Calculated properties

Compound & Space group & Theory & Result \\
\hline
YAgTe2 & No. 156 & r2SCAN+rVV10 & Ag 4d electron count per atom (filled states) 9.9; centre of gravity of the occupied Ag 4d states with respect to the top of the valence band -4.13 eV; Y 4d electron count per atom (filled states) 1.9; Te 5s electron count per atom (filled states) 1.7; centre of gravity of the occupied Te 5s states with respect to the top of the valence band -10.99 eV; Te 5p electron count per atom (filled states) 4.7 \\
Ca2SnP & No. 63 & r2SCAN+rVV10 & real dielectric function ε_1(633 nm) 8.1; imaginary part of the dielectric function at 633 nm 14 \\
ZnPt2RhO6 & Cmmm & r²SCAN & average QTAIM charge of Zn 1.36 e; average QTAIM charge of Pt 1.60 e; average QTAIM charge of Rh 1.06 e; average QTAIM charge of O -0.94 e \\
KCaErCl6 & P-31c & r2SCAN+rVV10 & VB1–VB2 splitting 0.00 eV \\
PdSe6Br2 & P-1 & r2SCAN+rVV10 & pressure derivative of the band gap -129 meV/GPa; theoretical band-gap deformation potential dE_g/d ln V 2.29 eV; theoretical direct band gap deformation potential ∂E_g,dir/∂ln V 2.29 eV; bulk modulus B 17.7 GPa \\
Ba3Ta2N5F2 & I4/mmm & r²SCAN & spectral width of the indefinite-permittivity range 0.51 eV; interband ε_2 averaged over 800–2500 nm 0.34 \\
C10H17NO6 & No. 4 & r2SCAN+rVV10 & ΔE_hull 186 meV/atom; atomization energy per atom 4.52 eV per atom; density ρ 1.53 g/cc \\
ordered In0.25Ga0.75N & No. 8 & r²SCAN & VB1–VB2 splitting 0.03 eV \\
Y3Ir2Ge2 & No. 57 & r²SCAN & Y-4d N(E_F) per eV per Y atom 0.60; Ir-5d N(E_F) per eV per Ir atom 0.27; Ge-4s N(E_F) per eV per Ge atom 0.017; Ge-4p N(E_F) per eV per Ge atom 0.25 \\
Ba2NpMoO6 & No. 12 & r2SCAN+U & unsigned on-site spin magnetic moment (Np, w/ SOC) 1.64 μB; unsigned on-site spin magnetic moment (Mo, w/ SOC) 1.66 μB \\
K2NaTlAs2 & No. 72 & r2SCAN+rVV10 & magnitude of the As quadrupole coupling constant 150 MHz; highest ν_NQR(As) 75.0 MHz \\
MnPd12Au3 & No. 123 & r²SCAN & ρ × λ (worst axis) 10.0 ×10⁻¹⁶ Ω m²; current spin polarization 28 % \\
U2Mn12P7 & No. 174 & r²SCAN & Mn–P nearest-neighbor distance 2.31 Å; U–P nearest-neighbor distance 2.90 Å \\
Cr3NiN & No. 11 & r²SCAN & average QTAIM charge of Cr 0.83 e; average QTAIM charge of Ni -0.87 e; average QTAIM charge of N -1.61 e \\
Cu5As & Cmmm & r²SCAN & E_f 0.03 eV per atom \\
BaZn2Si2 & No. 139 & r²SCAN & cell volume per atom 20.4 Å³ per atom \\